DFT results

With HSE06 ΔSCF on r2SCAN+rVV10 geometries, we obtain for a surface In atom (bonded to 3 P, and to O of the adsorbate; 2.5 Å below the adsorbate-free surface's top heavy atom) beside intact adsorbed O2 on clean (110)-oriented InP surface (coverage 0.68 per nm²) (remark: its lab check passed, but had no case like this; its calibration, in a metal, may not carry over; a bond of the surface opens) an In 3d5/2 core-level binding energy (CLBE, from the surface's pre-adsorption vacuum level, aligned to one measured peak) of 449.36 eV.

Calculations on an In atom (in CH4InO; bonded to O and C, and to 2 O of the surface) of the adsorbed product of the step O-InMe2* + H2O → O-InMe(OH)* + CH4 (earlier: InMe3 binds at O-H and loses Me as CH4) on hydroxylated rutile SnO2(110) (OH_t 4.7 nm⁻², OH_br 4.7 nm⁻²) (coverage 0.78 per nm²) with PBEsol ΔSCF on r2SCAN+rVV10 geometries (remark: its lab check passed, but had no case like this; its calibration, in a metal, may not carry over; the product may have lower forms) yield an In 3d5/2 core-level binding energy (CLBE, from the surface's pre-adsorption vacuum level, aligned to one measured peak) of 450.51 eV.

With HSE06 ΔSCF on r2SCAN+rVV10 geometries, we obtain for a surface In atom (bonded to 4 O, and to 2 F of the adsorbate; 1.7 Å below the adsorbate-free surface's top heavy atom) beside reacted MoF6 (split into F5MoO (with O from the slab, on In) and F (on In)) on surface-hydroxylated bixbyite-structured In2O3(111) bearing 3.4 bridge-bonded OH per nm² (coverage 0.56 per nm²) (remark: its lab check passed, but had no case like this; its calibration, in a metal, may not carry over; other products may be lower) an In 3d5/2 core-level binding energy (CLBE, from the surface's pre-adsorption vacuum level, aligned to one measured peak) of 448.99 eV.